First-principles data

At the optB88-vdW//r2SCAN+rVV10 level, the reaction Ru(EtCp)2 → RuC14H17* + H* (Ru(EtCp)2 = bis(ethylcyclopentadienyl)ruthenium) at a full inhibitor layer of aniline (bound by aniline → C6H6N* + H*; 1.4 per nm²), less one molecule per cell, on dehydrated amorphous SiO2 with 1.4 free OH groups per nm² and strained, exposed Si atoms (1.45 nm² cell) (remark: not checked against measurements; an unconfirmed saddle; crowded by its periodic images; one patch of a glass that a learned potential made; the slab has a lower form) shows an activation energy from the adsorbed state of 0.72 eV. According to transition-state theory on HSE06-D3(BJ)//r2SCAN+rVV10, the reaction O-H* + HfCl4 → O-HfCl3* + HCl at a full inhibitor layer of (dimethylamino)trimethylsilane (bound by SiMe3(NMe2) + H* → SiC3H9* + C2H7N; 3.1 per nm²) on hydroxylated monoclinic HfO2(-111), with 2.3 terminal OH and 2.3 bridging OH per nm² (1.31 nm² cell, gas at 10 Pa) (remark: not checked against measurements; a higher saddle may lie on the way; an unconfirmed saddle; other bonds change too; with estimated vibrations) has a log10 of the net rate per site in s⁻¹ at 150 °C, ignoring competing reactions of -30.0, a log10 of the net rate per site in s⁻¹ at 250 °C, ignoring competing reactions of -24.5 and a log10 of the net rate per site in s⁻¹ at 350 °C, ignoring competing reactions of -20.8. According to r2SCAN+rVV10, the reaction TiI4 → TiI3* + I* at a full inhibitor layer of butanethiol (bound by BuSH → C4H9S* + ½ H2; 5.6 per nm²), less one molecule per cell, on pristine TiN(100) (1.78 nm² cell) (remark: the inhibitors move aside, over an unknown barrier; the reference layer relaxed to a lower form) has a net Bader charge of the reacting I atom at the TS of -0.62 e. According to rev-vdW-DF2//r2SCAN+rVV10, the reaction Ru(EtCp)2 → C14H17Ru* + H* (by C-H scission; Ru(EtCp)2 = bis(ethylcyclopentadienyl)ruthenium) at a full inhibitor layer of aniline (bound by aniline → C6H6N* + ½ H2; 2.7 per nm²), less one molecule per cell, on clean W(110) (1.48 nm² cell) (remark: not checked against measurements; a higher saddle may lie on the way; a spectator ligand has slipped on or left its metal; an unconfirmed saddle) has an E_TS relative to the separated reactants of -0.17 eV, an activation energy from the adsorbed state of 0.77 eV and an inhibitor-induced shift in transition-state energy (inhibited minus uninhibited surface, each at its best site) of 3.29 eV. According to rev-vdW-DF2//r2SCAN+rVV10, the reaction Ru(C6H6)(chd) → C12H13Ru* + H* (by C-H scission; Ru(C6H6)(chd) = (benzene)(1,3-cyclohexadiene)ruthenium) at a full inhibitor layer of aniline (bound by aniline → C6H6N* + ½ H2; 5.4 per nm²), less one molecule per cell, on bare Cu(111) (1.48 nm² cell) (remark: not checked against measurements; a surface atom is drawn up, over an unknown barrier) has a reaction energy before product desorption, relative to the separated reactants of 2.67 eV. According to transition-state theory on optB88-vdW//r2SCAN+rVV10, the reaction Hf(NEtMe)4 → Hf(NEtMe)3* + NEtMe* (Hf(NEtMe)4 = tetrakis(ethylmethylamido)hafnium) on Ru(0001), with a full layer of H in fcc hollows (1.01 nm² cell, gas at 10 Pa) (remark: r2SCAN+rVV10 missed its lab check on sticking probabilities; a lower path may exist; another reaction may be faster; crowded by its periodic images; the product can fall back, so it assumes a further step that takes 1 s; with estimated vibrations) has a log10 of the net rate per site in s⁻¹ at 150 °C, ignoring competing reactions of -8.1, a log10 of the net rate per site in s⁻¹ at 250 °C, ignoring competing reactions of -9.0, a log10 of the net rate per site in s⁻¹ at 350 °C, ignoring competing reactions of -10.2 and a log10 of the net rate per site in s⁻¹ at 450 °C, ignoring competing reactions of -11.0.